{"compound": "w-InN", "system": "-2.4% uniaxial deformation along [11-20], cell otherwise fixed", "method": "r2SCAN meta-GGA", "average nearest-neighbor distance [Å]": 2.143, "shortest N nearest-neighbour distance [Å]": 2.143, "longest N–X distance (X = first-shell neighbor) [Å]": 2.155}
{"compound": "c-BP", "system": "-2.4% uniaxial deformation along [001], cell otherwise fixed", "method": "HSE06+BSE", "n(589 nm) with excitonic effects": 3.216, "experimental value": "unstrained BP (F-43m): refractive index = 3.32 (at 488 nm, 298 K, Brewster angle)"}
{"compound": "PtSSe", "space_group": "P3m1, no. 156", "system": "4 GPa", "method": "BEEF-vdW", "mean atomic volume [Å3/atom]": 19.1}
{"compound": "TiRuGe", "space_group": "P-62m, no. 189", "method": "LDA (VWN)", "computed bandgap energy [eV]": 0.00}
{"compound": "CdS", "space_group": "P3_121, no. 152", "method": "BLYP", "minimum optical phonon frequency ω_min at the Γ point (imaginary modes negative) [1/cm]": 25.64}
{"compound": "BaSrMgTe3", "space_group": "Cmcm", "method": "HSE06 hybrid DFT", "computed direct band gap [eV]": 2.493}
{"compound": "K2CdGeS4", "space_group": "I-4, no. 82", "system": "keeping the K2CdGeSe4 lattice", "method": "HSE06 hybrid DFT", "computed direct band gap [eV]": 3.014}
{"compound": "ZrMoSe3Te", "space_group": "P3m1, no. 156", "system": "2 GPa", "method": "HSE06 hybrid DFT", "electronic density of states near the Fermi level (within about 0.2 eV) [states/eV per atom]": 0.292}
{"compound": "MgAgNiAl", "space_group": "F-43m, no. 216", "method": "DFT (PBEsol)", "electronic density of states near the Fermi level (within about 0.2 eV) [states/eV per atom]": 0.367, "⟨v_F⟩ [10⁵ m/s]": 8.749, "Voigt–Reuss–Hill shear modulus [GPa]": 41.80, "modulus of elasticity (Hill average) [GPa]": 111.5, "C11 [GPa]": 140.6, "C12 [GPa]": 97.62}
{"compound": "ordered Zn0.5Cd0.5Ga2O4", "space_group": "C2/m, no. 12", "system": "+2.4% [001]/[010] shear strain", "method": "r2SCAN meta-GGA", "strain energy per atom [meV/atom]": 1.058, "stress in shear [GPa]": 1.305}
{"compound": "Heusler HfPd2Al", "space_group": "Fm-3m", "method": "HSE06 hybrid DFT", "computed bandgap energy [eV]": 0.00, "experimental value": "band gap = 0 eV (L2_1, a metal, no gap)"}
{"compound": "NbRuAs", "space_group": "F-43m, no. 216", "method": "DFT (PBEsol)", "static refractive index n(0) averaged over directions": 4.720, "linear birefringence (e-ray index minus o-ray index)": 0.000}
{"compound": "ordered In0.5Ga0.5BN2", "space_group": "I-42m, no. 121", "method": "DFT (PBEsol)", "remark": "without LO-TO splitting", "highest Γ-point phonon frequency [1/cm]": 896}
{"compound": "Cd3Se2Te", "space_group": "P3m1, no. 156", "method": "PBE0", "computed bandgap energy [eV]": 1.61}
{"compound": "Ag2LaYSe4", "space_group": "P2/m, no. 10", "method": "r2SCAN0", "computed bandgap energy [eV]": 3.48}
{"compound": "Cd2Zn4SeS5", "space_group": "P1", "method": "HSE06 hybrid DFT", "computed bandgap energy [eV]": 2.65}
{"compound": "SnHgS2", "space_group": "C2", "method": "TM", "formation energy from the elements [eV/atom]": -0.29}
{"compound": "Nb4Ru", "space_group": "R-3m, no. 166", "method": "rev-vdW-DF2", "formation energy from the elements [eV/atom]": -0.17}
{"compound": "Ba2ScZrO6", "space_group": "Fm-3m, no. 225", "method": "MACE-MPA-0 (machine-learned potential)", "formation energy from the elements [eV/atom]": -3.16}
{"compound": "ordered GaP0.4As0.4Sb0.2", "space_group": "R3m, no. 160", "method": "PET-OMAD-S (machine-learned potential)", "minimum optical phonon frequency ω_min at the Γ point (imaginary modes negative) [1/cm]": 37.48}
{"compound": "Cu2HgZrSe2Te2", "space_group": "Fmm2, no. 42", "method": "r2SCAN meta-GGA", "minimum optical phonon frequency ω_min at the Γ point (imaginary modes negative) [1/cm]": 25.20}
{"compound": "FePt2Pd", "space_group": "P4/mmm, no. 123", "method": "PET-OMat-S (machine-learned potential)", "remark": "not the ground state", "mean atomic volume [Å3/atom]": 14.7}
{"compound": "ordered Cd0.5Hg0.5S0.5Te0.5", "space_group": "R3m, no. 160", "system": "-3.6% equibiaxial strain in (10-10)", "method": "rev-vdW-DF2", "mean atomic volume [Å3/atom]": 30.2}
{"compound": "ordered Mg0.2Cd0.8Te0.4Se0.6", "space_group": "P1, no. 1", "method": "vdW-DF3-opt2", "remark": "doubtful: it includes the strain energy of another functional's geometry", "formation energy from the elements [eV/atom]": -0.60}